Computed values

[SevenNet-0 (machine-learned potential)] rhombohedral HgAsP (No. 160) (remark: doubtful: it relaxed to a cell whose proportions differ from the given one's by over 8%): elastic stiffness constant C11 = 46.81 GPa, elastic stiffness constant C12 = 25.94 GPa, elastic stiffness constant C13 = 5.95 GPa, elastic stiffness constant C33 = 11.51 GPa, elastic stiffness constant C44 = -0.61 GPa